Q: What does SevenNet-0 (machine-learned potential) give for B20 manganese monosilicide(001) (P2_13) (d_slab = 4.5 Å)?
A: The surface energy is 1.69 J/m2.

Q: What does PBE give for the (11-20) surface of h-ScN (P63/mmc) (5.5 Å film)?
A: The surface energy is 1.41 J/m2.

Q: What does LDA give for the (010) surface of W3Mo (Cmmm) (4.4 Å film)?
A: The surface energy is 3.39 J/m2.

Q: What does PBEsol give for aluminum antimonide(110) (d_slab = 13.1 Å)?
A: The surface energy is 0.63 J/m2.

Q: What does r²SCAN give for the (110) surface of Cs3CoF6 (Fm-3m) (10.2 Å film) (remark: not the ground state; doubtful: it includes the strain energy of another functional's geometry)?
A: The surface energy is 0.15 J/m2.

Q: What does LDA give for epsilon-Sn2Au(100) (d_slab = 10.4 Å) (remark: doubtful: it includes the strain energy of another functional's geometry)?
A: The surface energy is 0.82 J/m2.

Q: What does PBE give for trigonal AlBNP(11-20) (P3m1) (d_slab = 9.5 Å)?
A: The surface energy is 1.22 J/m2.

Q: What does PBEsol give for the (100) surface of SnSiO4 (P-421m) (11.3 Å film) (remark: doubtful: it includes the strain energy of another functional's geometry)?
A: The surface energy is 1.05 J/m2.

Task: estimate the r²SCAN result for the (010) surface of arsenopyrite (iron arsenic sulfide) (d_slab = 5.6 Å) (remark: doubtful: it includes the strain energy of another functional's geometry).
Answer: surface energy 1.27 J/m2

Task: estimate the PBE result for hexagonal ordered Ta0.5Nb0.5C(11-20) (P-6m2) (d_slab = 6.1 Å) (remark: doubtful: it includes the strain energy of another functional's geometry).
Answer: surface energy 2.65 J/m2

Q: What does PBEsol give for the (100) surface of SrPd2P2 (I4/mmm) (6.3 Å film)?
A: The surface energy is 1.02 J/m2.

Q: What does LDA give for trigonal ordered CdSe0.5Te0.5(11-20) (P3m1) (d_slab = 4.5 Å)?
A: The surface energy is 0.36 J/m2.

Q: What does rigid-ion Morse (force field) give for monoclinic lithium metatitanate(010) (C2/c) (d_slab = 4.3 Å)?
A: The surface energy is 2.24 J/m2.

Q: What does PBEsol give for trigonal Cu2Co(0001) (P-3m1) (d_slab = 12.7 Å) (remark: doubtful: it includes the strain energy of another functional's geometry)?
A: The surface energy is 1.72 J/m2.

In the lab, GaAs (F-43m) shows a surface energy of 0.76 J/m² (single crystal, (110) face, double cantilever beam).
Task: estimate the r²SCAN result for the (001) surface of SC16 GaAs (Pa-3) (3.5 Å film).
Answer: surface energy 0.33 J/m2

Q: What does PBEsol give for the (110) surface of beta-HgS (F-43m) (16.6 Å film)?
A: The surface energy is 0.25 J/m2.